Simulation summary

In$_{3}$Ga$_{3}$P$_{4}$As$_{2}$ (Cm) by PET-OMAD-S (machine-learned potential) -> mean atomic volume 23.6 A^3/atom
In$_{3}$Al$_{2}$P$_{5}$ (R3m) by MACE-MPA-0 (machine-learned potential) -> mean atomic volume 24.1 A^3/atom
Al$_{4}$Se$_{3}$S (P3m1) by r2SCAN+D3(BJ) -> mean atomic volume 24.0 A^3/atom
Ba2ZrTiO6 (P4/mmm), -1.6% uniaxial strain along [110] by rigid-ion Morse (force field) -> mean atomic volume 13.7 A^3/atom